Simulation summary

We ran revPBE on In4Sb3P (P-43m) and found that its calculated band gap is 0.00 eV.

We ran HSE06@PBE on a freestanding sheet of ordered GaTe₀.₅Se₀.₅ (+1% uniaxial strain in its plane, at right angles to a shortest lattice vector) (remark: doubtful) and found that its electron affinity is 4.00 eV.

When orthorhombic ordered Hf₀.₇₅Zr₀.₂₅O₂ (No. 25) (+1% uniaxial strain along [001], other dimensions held) is calculated with PET-MAD-S 1.6 (machine-learned potential), the energy relative to the unstrained cell is 1.136 meV/atom and the uniaxial stress, positive in tension is 3.115 GPa.

When tetragonal aluminum niobium oxide AlNbO₄ (No. 115) is calculated with PBE (remark: doubtful), the hole mass (harmonic mean over directions) is 1.070 m_e.

When ReMoO6 (P4/nmm) (-1.5% biaxial strain in the (001) plane) is calculated with r²SCAN, the density of states within about 0.4 eV of the Fermi level is 0.180 states/eV per atom and the mean in-plane stress, positive in tension is -7.667 GPa.

When orthorhombic HfGeO₄ (No. 65) is calculated with GW (G₀W₀@PBE), the calculated smallest direct gap is 3.061 eV.

When rock-salt TiN (Fm-3m) (+1% uniaxial strain along [110], other dimensions held) is calculated with PBEsol, the mean distance to the nearest neighbour is 2.102 Å, the shortest distance from N to its first shell of neighbours is 2.102 Å and the longest distance from N to its first shell of neighbours is 2.113 Å.

When orthorhombic calcium lanthanum tantalum oxide Ca₂LaTaO₆ (No. 25) (at 2 GPa) is calculated with r²SCAN, the electron effective mass is 0.59 m_e.

We ran PBEsol on orthorhombic hafnium vanadium ruthenium silicide Hf₂VRu₃Si₃ (No. 38) and found that its formation energy is -0.81 eV/atom.

When monoclinic Mg₆SeTe₅ (No. 8) is calculated with PET-MAD-S 1.6 (machine-learned potential), the volume is 32.4 Å³/atom.

We ran HSE06@PBE on orthorhombic Bi₂SiO₅ (No. 36) and found that its calculated smallest direct gap is 3.952 eV.

We ran PBEsol on rhombohedral gallium aluminum nitride Ga₅AlN₆ (No. 146) (remark: without LO-TO splitting) and found that its highest zone-center phonon is 686 cm-1.

We ran PBE on CuCr2O4 (Imma) and found that its formation energy is -1.63 eV/atom. When CuCr2O4 (tetragonal, I41/amd) is measured, the formation enthalpy is -1293.3 kJ/mol (298 K).

When tetragonal titanium molybdenum nitride TiMoN₂ (No. 123) is calculated with PBEsol, the volume is 9.6 Å³/atom.

We ran rigid-ion Morse (force field) on orthorhombic ordered Sn₀.₅Ge₀.₂₅Si₀.₂₅O₂ (No. 35) (-2.4% biaxial strain in the (010) plane) and found that its volume is 10.0 Å³/atom.

We ran r²SCAN on orthorhombic BeGeCTe (No. 24) (-2.4% uniaxial strain along [100], other dimensions held) and found that its mean distance to the nearest neighbour is 2.072 Å, its shortest distance from Te to its first shell of neighbours is 2.528 Å and its longest distance from Te to its first shell of neighbours is 2.580 Å.